We ran harmonic transition-state theory on RPBE//rev-vdW-DF2 on CH2CHCH(a) → CH2CHC(a) + H(a) on the Ru(0001) facet and found that its log10 of the forward rate constant in s⁻¹ (200 °C) is 11.4, its log10 of the forward rate constant in s⁻¹ (300 °C) is 11.7, its log10 of the forward rate constant in s⁻¹ (400 °C) is 11.9 and its log10 of the backward rate constant in s⁻¹ (300 °C, per site at unit coverages) is 8.1.